Calculated properties

compound	space group	method	energy of formation [eV per atom]
Mo3In	Pm-3n	SG4	0.14
cubic YPdLi4	F-43m	PBEsol	-0.07
tetragonal K2TeO4	I4/mmm	r²SCAN+D3(BJ)	-1.60
ZnAgRhH6	F-43m	RPA@r²SCAN	0.17